* As2 Cu4 Na1 (P-3m1, trigonal): r2SCAN meta-GGA net moment 0.00 μB/atom
* Ge1 Li3 Mn2 P1 (P4mm, tetragonal): DFT (PBE) net moment 0.00 μB/atom
* As3 Cs2 Mo1 Re2 (Amm2, orthorhombic): DFT (PBE) net moment 0.00 μB/atom
* Ba2 Fe1 O3 (P-3m1, trigonal): r²SCAN+U (remark: the magnetic order is undecided) net moment 0.67 μB/atom